DFT results

| Compound | Space group | System | Theory | Remark | Result | measured |
|---|---|---|---|---|---|---|
| lithium hydroxide | - | neutral O vacancy defect in a sheet, 24-site supercell | SCAN | - | calculated widest gap near the Fermi level 3.979 eV; calculated gap between filled and empty levels 3.979 eV | - |
| AlBNP | P3m1 | Ga substituting for Al, 1 in 9 | PBE0@PBE | - | calculated widest gap near the Fermi level 1.791 eV; calculated gap between filled and empty levels 1.791 eV | - |
| gaspéite (nickel(II) carbonate) | - | Au-on-Ni substitution, sublattice concentration 1/8 | HSE06 | - | calculated widest gap near the Fermi level 2.339 eV; calculated gap between filled and empty levels 1.490 eV; net spin moment of the cell 1 μB; largest spin moment on one atom 1.743 μB | - |
| ordered In$_{0.5}$Al$_{0.5}$P | R3m | - | HSEsol | - | calculated widest gap near the Fermi level 1.783 eV; calculated gap between filled and empty levels 1.783 eV | In0.5Al0.5P (alloy, F-43m): smallest direct gap 2.61 eV (film, 6e+17 carriers per cm³, p-type cladding layer in laser structure, photoreflectance) |
| tetragonal yttrium oxychloride | - | Sr-on-Y substitution, sublattice concentration 1/8 | LDA | doubtful: the moment doesn't fit the electron count, so bands are partly filled on this k-mesh | calculated widest gap near the Fermi level 4.673 eV; calculated gap between filled and empty levels 0.000 eV | - |
| MgCdHgSe$_3$ | P3m1 | neutral Hg on the Mg site, 24-site supercell | PBE0@PBE | - | calculated widest gap near the Fermi level 1.626 eV; calculated gap between filled and empty levels 1.626 eV | - |
| ordered Hf$_{0.5}$Zr$_{0.5}$O$_2$ | Pmmn | neutral Zr on the Hf site, 48-site supercell | HSE06 | - | calculated widest gap near the Fermi level 5.819 eV; calculated gap between filled and empty levels 5.819 eV | - |
| ordered In$_{0.5}$Al$_{0.5}$Sb | R3m | Si-on-Sb substitution (next to 3 Al and 1 In), sublattice concentration 1/14 | mBJ | - | calculated widest gap near the Fermi level 1.090 eV; calculated gap between filled and empty levels 0.000 eV | - |